## wurtzite ZnO (P63mc), Mg on Zn's site next to a vacancy of Zn, charge +1, spin 3/2, about Cs symmetry, nucleus: Zn with 4 O at 1.94 to 2.00 Å, 2.0 Å from the atom with the most spin, mean of 2 alike, the lower in isotropic coupling's size of 2 such
r2SCAN on HSE06 geometries results
remark: the isotropic part lacks core polarization
isotropic hyperfine coupling constant of ⁶⁷Zn: -6.95 MHz
⁶⁷Zn anisotropic hyperfine constant b (A∥ = a + 2b): -0.68 MHz

## IGZO (InGaZnO$_{4}$) (P2/m, #10), vacancy–N complex ($\mathrm{V_{Zn}}$–$\mathrm{N_{O}}$), Ga and Zn ordered in rows, charge -2, spin 1/2, on the O site with 2 Ga and 2 Zn at a mean 2.03 Å, about Cs symmetry, nucleus: Zn with 1 N at 1.95 Å and 4 O at 2.00 to 2.15 Å, 1.95 Å from the atom with the most spin
HSE06 results
remark: the isotropic part lacks core polarization
isotropic hyperfine coupling constant of ⁶⁷Zn: -29.6 MHz
⁶⁷Zn anisotropic hyperfine constant b (A∥ = a + 2b): -1.26 MHz